DFT results

Compound; Method; Remark; Rate per path of exchange with a surface atom (25 °C) [s⁻¹]; Rate per path of exchange with a surface atom (100 °C) [s⁻¹]; Rate per path of exchange with a surface atom (250 °C) [s⁻¹]; Rate per path of exchange with a surface atom (400 °C) [s⁻¹]
lone Ru adatom on the Ge-alloyed W(110) surface, with Ge in 25% of top-layer sites; transition-state theory on RPBE with r2SCAN+rVV10's prefactor; "not checked against measurements; the added element's arrangement is assumed; the prefactor is assumed, and may be tenfold off"; 3.5e+08; 2e+09; 1.4e+10; 4.3e+10
Al_1 on Cu(100); transition-state theory on PBEsol with r2SCAN+rVV10's prefactor; "the same calculation in r2SCAN+rVV10 missed its lab check on barriers; the prefactor is assumed, and may be tenfold off"; 0.61; 250; 240000; 1.1e+07
Ru monomer on a monolayer of Pd strained pseudomorphically to Mo(110); transition-state theory on RPBE with r2SCAN+rVV10's prefactor; "not checked against measurements; the added element's arrangement is assumed; the prefactor is assumed, and may be tenfold off"; 1.9e-05; 0.054; 470; 71000
Ru adatom (single) on Ru(0001), top layer Ru_3Sb in composition; transition-state theory on RPBE with PBEsol's prefactor; "not checked against measurements; functionals disagree on its spin; the added element's arrangement is assumed; the prefactor is assumed, and may be tenfold off"; 24; 4000; 1.3e+06; 3.3e+07
lone Mo adatom on the Ge-alloyed Co(0001) surface, with Ge in 25% of top-layer sites; transition-state theory on r2SCAN+rVV10 with RPBE's prefactor; "not checked against measurements; functionals disagree on its spin; the added element's arrangement is assumed; the prefactor is assumed, and may be tenfold off"; 6800; 350000; 3.1e+07; 3.8e+08
a single Cu adatom on Ta(110) with Zn in a quarter of its top layer; transition-state theory on RPBE with r2SCAN+rVV10's prefactor; "not checked against measurements; the added element's arrangement is assumed; the prefactor is assumed, and may be tenfold off"; 1.3; 400; 270000; 1e+07
Co_1 on Rh(100); transition-state theory on RPBE with r2SCAN+rVV10's prefactor; "the same calculation in r2SCAN+rVV10 missed its lab check on barriers; the prefactor is assumed, and may be tenfold off"; 2.7e-06; 0.012; 170; 35000
Ir adatom (single) on Ir(111), top layer Ir_3Ag in composition; transition-state theory on r2SCAN+rVV10; "not checked against measurements; the added element's arrangement is assumed; the prefactor is assumed, and may be tenfold off"; 1.4e-06; 0.0069; 110; 23000